DFT results

At the r2SCAN + T-matrix and Boltzmann transport level, the In vacancy in ZnInGaO4 (zinc indium gallium oxide) (space group R3m) (ordered structure, charge state -3, phonon-carrier scattering neglected, directionally averaged) (remark: this method missed its lab check on dopants that give free carriers; the defect's scattering is probably a little low; the real, disordered material conducts heat much less well; a lower structure may have been missed; this charge state may not be the stable one) shows a phonon thermal conductivity at 300 K and a defect density of 1 × 10¹⁷ cm⁻³ of 24.7 W m-1 K-1, a lattice component of the thermal conductivity at 300 K with 1 × 10¹⁸ defects per cm³ of 24.6 W m-1 K-1, a phonon contribution to the thermal conductivity at 300 K with 1 × 10¹⁹ defects per cm³ of 23.3 W m-1 K-1, a κ_latt(300 K) at a defect concentration of 1×10²⁰ cm⁻³ of 16.7 W m-1 K-1 and a phononic thermal conductivity at 300 K with 1 × 10²¹ defects per cubic centimetre of 7.20 W m-1 K-1.